r2SCAN+rVV10 gives Cl substituting for Se (site 1 of 3) in CdHgSeTe (P3m1, no. 156) (1 of 9 replaced) (remark: doubtful: the moment doesn't fit the electron count, so bands are partly filled on this k-mesh) a calculated energy separation between the highest filled and lowest empty states of 0.000 eV.
DFT (LDA) predicts that the (110) surface of Mg3VRh4 (P4/mmm) (8.6 Å film) has a density of states within about 0.2 eV of the Fermi energy of 0.754 states/eV per atom and a max. atomic spin moment ms of 0.005 Bohr magnetons.
HSE12s predicts that the KCaBiI6(11-20) surface (P312, no. 149) (film thickness 15.8 Å) has an electron affinity (EA) of 3.97 eV.
r2SCAN+SOC predicts that a neutral vacant Ta site (site 1 of 3) in HfTa3N6 (P21/m, no. 11) (relative to the pure elements, supercell of 40 atoms) (remark: doubtful: it includes the strain energy of another functional's geometry) has an E_f of 6.26 eV.
rigid-ion Morse (force field) predicts that Li2SrO2 (P-3m1, no. 164) has a volume of 11.7 Å^3/atom.
DFT-r2SCAN predicts that a neutral Ta vacancy in Ta3Pt (Pm-3n) (32-atom cell, Ta-rich) has an E_f of 2.28 eV.
DFT-r2SCAN predicts that the (010) surface of CoSn4 (Ccce) (11.5 Å film) (remark: doubtful: this method may have relaxed the cell to another structure than the given one) has a density of states within about 0.2 eV of the Fermi energy of 0.559 states/eV per atom.
DFT-r2SCAN gives Sr2AgPdNi4Au4 (C2, no. 5) (remark: doubtful: the average over energy may be far from the value at the Fermi level itself, and can even change the other way) a density of states within about 0.4 eV of the Fermi energy of 0.911 states/eV per atom.
r2SCAN+D3(BJ)-ATM gives Ag substituting for Zn (site 2 of 2) in trizinc divanadate (Cmce, no. 64) (1 of 6 replaced) a net μ_spin per cell of 1 Bohr magnetons and a max. atomic spin moment ms of 0.475 Bohr magnetons.
DFT-PBEsol predicts that a neutral vacant Nb site (site 1 of 2) in ordered Ta0.2Nb0.8C (R-3m, no. 166) (relative to the pure elements, supercell of 40 atoms) has an E_f of 4.97 eV.
AM05 gives VCu2 (I4/mmm) a density of states within about 0.2 eV of the Fermi energy of 0.843 states/eV per atom and a Fermi-surface average of vF of 4.008 10⁵ m/s.
MACE-MPA-0 (machine-learned potential) predicts that the magnesium metatitanate(100) surface (P-1, no. 2) (film thickness 15.1 Å) has a surface energy σ of 0.86 J/m².
DFT-PBEsol predicts that Fe substituting for Pt in PtAu2 (I4/mmm, no. 139) (1 of 9 replaced) has a DOS spin polarization near EF of -20.92 % and a max. atomic spin moment ms of 3.321 Bohr magnetons.
PET-OMat-S (machine-learned potential) gives Zn substituting for Ag (6-fold site) in YAg5 (F-43m, no. 216) (1 of 20 replaced) a ΔE_sub of -0.35 eV.
DFT-HSE06 gives the NbCu2(100) surface (I4/mmm, no. 139) (film thickness 4.1 Å) a work function Φ of 4.24 eV.
rMS-RPBEl predicts that Ba2IrAl (R3m, no. 160) has a density of states within about 0.4 eV of the Fermi energy of 0.912 states/eV per atom.
optB88-vdW predicts that Mg3Lu4Co2 (P2/m, no. 10) has a density of states within about 0.4 eV of the Fermi energy of 0.853 states/eV per atom.
DFT-r2SCAN predicts that GaTaO4 (C2/m) has a calculated minimum direct band gap of 4.407 eV.
PET-OMat-S (machine-learned potential) predicts that the (11-20) surface of PdNi7 (R-3m) (5.0 Å film) has a surface energy σ of 2.16 J/m².
DFT-r2SCAN gives La2ScPd4Sb3 (P-4m2, no. 115) a density of states within about 0.4 eV of the Fermi energy of 0.489 states/eV per atom.
DFT-r2SCAN predicts that Rh substituting for Co (11-fold site) in Co3Zn2Ge2 (R-3m) (1 in 12) has a unit-cell parameter a of 3.993 Å, a lattice parameter c of 19.48 Å, an average bond length at the dopant site (11 nearest neighbors) of 2.590 Å and a volume change per atom of 1.640 %.
DFT-PBEsol gives Sc4PtAu3 (Pmmm, no. 47) a density of states within about 0.4 eV of the Fermi energy of 0.772 states/eV per atom.
DFT-HSE06 gives a neutral Ni-on-Si antisite (site 2 of 2) in RuCoNi2Si8 (I4/mmm, no. 139) (relative to the pure elements, supercell of 24 atoms) (remark: doubtful: it includes the strain energy of another functional's geometry) an E_f of 1.29 eV.
MS2 gives Cs4H3Br (Pmmm) (remark: doubtful) an electron effective mass m* of 0.66 m₀.